DFT results

Compound	Space group	System	Functional	Remark	Result
wurtzite-structure GaN with 16.7% of its cation sites occupied by Sc	-	(0001) film at -1% biaxial strain, one quasi-random Ga40Sc8N48 cell, single domain	r2SCAN+rVV10	not checked against measurements	e33 piezoelectric coefficient 0.98 C m⁻²; e31 piezoelectric coefficient -0.56 C m⁻²; e15 piezoelectric coefficient -0.35 C m⁻²; substrate-clamped piezoelectric coefficient (e31,f) -0.92 C m⁻²
Au₃In₃Sr	#59	r2SCAN structure, axes a < b < c	r2SCAN with spin–orbit coupling	-	⟨vF⟩ 7.54 ×10⁵ m/s
rearranged form of bare monoclinic HfO2(001), after adsorbing 2.8 HF per nm²	-	reaction HF(g) → HF(surface, split or whole), 1.05 nm² cell	RPBE//r2SCAN+rVV10	not checked against measurements; a rebuilt layer, which a real surface needn't reach	average reaction energy from zero to this coverage -1.69 eV; average reaction energy from 0.9 per nm² to this coverage -1.41 eV
Si-terminated bare CoSi₂(111) surface (outermost trilayer Si-Co-Si)	-	C atom (bonded to H, N and C; one of 2 alike) of intact adsorbed pyridine, coverage 0.91 per nm²	r2SCAN ΔSCF on r2SCAN+rVV10 geometries	not checked against measurements	core-level C 1s binding-energy shift (relative to C bonded to H, N and C in gaseous pyridine, after adding the adsorbate-free surface's work function) -0.87 eV; initial-state part of the C 1s shift (relative to C bonded to H, N and C in gaseous pyridine, after adding the adsorbate-free surface's work function) 2.37 eV; final-state (screening) part of the C 1s shift (relative to C bonded to H, N and C in gaseous pyridine, after adding the adsorbate-free surface's work function) -3.24 eV
α-cristobalite SiO2(101) with 4.9 NH2 per nm²	-	reaction N-H* + SiMe3(NMe2) → N-SiMe3* + HNMe2 (first ligand exchange), 1.63 nm² cell	r2SCAN+rVV10	not checked against measurements; the surface is metastable, as it has a lower form	binding energy before reaction (negative if bound) -0.64 eV; E(separated products) − E(separated reactants) -0.42 eV; ΔE_rxn from the separated reactants to the adsorbed products, prior to desorption -0.84 eV; energy required to desorb the gaseous product 0.42 eV
gaseous HfCl2(OMe)2⁺	-	doublet, cation of: dichlorodimethoxohafnium	ωB97X-D3(BJ)	-	bond angle ∠(O–Hf–O) 103 degrees
reaction 2 Ru(CO)5(g) + 3 SiH4(g) → Ru2Si3(s) + 10 CO(g) + 6 H2(g)	-	-	RPBE//rev-vdW-DF2	this method missed its lab check, putting depositions too far uphill	E_elec(products) − E_elec(reactants) 3.37 eV; reaction free energy at 200 °C with each gas at 1 bar -4.00 eV; reaction free energy at 300 °C with each gas at 1 bar -5.39 eV; reaction free energy at 400 °C with each gas at 1 bar -6.78 eV
model 3 of a 4H-SiC slab with SiO₂-covered polar surfaces	-	C atom (bonded to 3 Si at 1.78 to 1.79 Å; 0.0 Å from the defect's centre; 0.8 Å into the 4H-SiC from the interface at the C face (000-1) of 4H-SiC) at a C dangling bond (backed by three Si) (charge -1; 0.8 Å into the 4H-SiC from the interface at the C face (000-1) of 4H-SiC) in a stack	PBEsol ΔSCF on HSE06 geometries	atoms' shifts narrowly missed their lab check; one small model of the interface	ΔEB(C 1s) relative to the mean EB inside the 4H-SiC without the defect -2.15 eV; initial-state contribution to the C 1s core-level shift relative to the mean line position inside defect-free 4H-SiC -2.13 eV; final-state contribution to the C 1s core-level shift relative to the mean line inside defect-free 4H-SiC -0.02 eV
zinc-doped Hf₀.₅Zr₀.₅O₂ in the polar Pca2_1 phase, Zn on 3.12% of cation sites with compensating V_O on 1.56% of O sites	-	stress-free, one quasi-random Zr16Hf15ZnO63 cell, uniform polarization reversal through the tetragonal structure	LDA	the same calculation in r2SCAN+rVV10 missed its lab check; real films switch at far lower fields	intrinsic coercive field for forward switching, from the steepest slope of the energy path 10.5 MV/cm; Ec,int from the path's maximum slope, backward direction 9.4 MV/cm
Ta4 cluster on Mo(110)	-	lowest form found, unreacted with the surface	PBEsol	the same calculation in r2SCAN+rVV10 missed its lab check	binding energy per atom relative to isolated adatoms (positive = bound) 0.69 eV; ΔE for detaching one adatom to infinite separation on the surface 1.18 eV; formation energy per metal atom (reference: bulk metal) 0.54 eV; mean adsorption energy per atom relative to free atoms (positive = exothermic) 8.40 eV; reaction energy for dissociation into adsorbed fragments of 2 and 2 atoms 1.47 eV
[In(NH₃)(H₂O)₅]3+ = [In(NH₃)(OH)(H₂O)₄]2+ + H+ (aqueous)	-	-	PBE0-D3(BJ)/SMD//B3LYP-D4 with 12 explicit outer waters	the same calculation in ωB97M-V/SMD missed its lab check; the method's mean absolute error on like measurements is 2.2 log units	−log Ka at 25 °C 1.8
amorphous In-Ga-Zn oxide (In:Ga:Zn = 1:1:2)	-	In atom (neighbours O at 2.10, 2.16, 2.18, 2.19, 2.20 and 2.34 Å; nearest metal Zn at 3.11 Å; 3.91 Å from the defect) at interstitial H (charge 0; as H on metal; nearest metals Zn at 1.7 Å, In at 1.8 Å, Zn at 2.7 Å, Ga at 3.3 Å and In at 3.4 Å)	r2SCAN	a learned potential made the glass; the structure isn't a minimum in HSE06; this form is never the stable one in HSE06	s-projected atomic spin population (PAW sphere) -0.004 electrons; p spin population ρp inside the atom's PAW sphere -0.003 electrons; d component of the site-projected spin magnetisation (PAW sphere) 0.003 electrons